1. NiPt₆In (P4/mmm, No. 123): DFT-r2SCAN average Bader volume of Ni 9.9 Å^3, average Bader volume of Pt 16.6 Å^3, average Bader volume of In 12.6 Å^3
2. NiPt₃ (Pmm2, No. 25): DFT-r2SCAN average Bader volume of Ni 10.5 Å^3, average Bader volume of Pt 15.9 Å^3
3. NiPd7 (Fm-3m): DFT-r2SCAN average Bader volume of Ni 11.4 Å^3, average Bader volume of Pd 15.0 Å^3
4. Rb₂ScNpS₄ (P2/m, No. 10): r2SCAN+rVV10 average Bader volume of Rb 26.9 Å^3, average Bader volume of Sc 10.8 Å^3, average Bader volume of Np 20.8 Å^3, average Bader volume of S 31.2 Å^3
5. Ti₃AtCl₇ (P1, No. 1): r2SCAN+U+rVV10 average Bader volume of Ti 10.5 Å^3, average Bader volume of At 42.6 Å^3, average Bader volume of Cl 30.5 Å^3
6. Rb₃CaCe₃S₈ (R3̄m, No. 166): r2SCAN+rVV10 average Bader volume of Rb 28.8 Å^3, average Bader volume of Ca 13.4 Å^3, average Bader volume of Ce 19.1 Å^3, average Bader volume of S 34.7 Å^3
7. NiPd₃Cu₂ (Cmmm, No. 65): DFT-r2SCAN average Bader volume of Ni 10.7 Å^3, average Bader volume of Pd 15.6 Å^3, average Bader volume of Cu 10.9 Å^3
8. Na₃NpSb₂Te₆ (C2/m, No. 12): r2SCAN+rVV10 average Bader volume of Na 10.2 Å^3, average Bader volume of Np 24.0 Å^3, average Bader volume of Sb 25.0 Å^3, average Bader volume of Te 46.0 Å^3
9. LaCeCu₂O₂S₂ (P4mm, No. 99): DFT-r2SCAN average Bader volume of La 18.9 Å^3, average Bader volume of Ce 18.4 Å^3, average Bader volume of Cu 12.7 Å^3, average Bader volume of O 12.6 Å^3, average Bader volume of S 22.8 Å^3
10. MoNiAsO (Pmmn): DFT-r2SCAN average Bader volume of Mo 12.0 Å^3, average Bader volume of Ni 11.2 Å^3, average Bader volume of As 16.1 Å^3, average Bader volume of O 8.8 Å^3
11. RbUS₂ (R3̄m, No. 166): r2SCAN+rVV10 average Bader volume of Rb 27.5 Å^3, average Bader volume of U 21.7 Å^3, average Bader volume of S 31.9 Å^3
12. full-Heusler Rh₂NiSn: DFT-r2SCAN average Bader volume of Rh 16.4 Å^3, average Bader volume of Ni 11.1 Å^3, average Bader volume of Sn 14.4 Å^3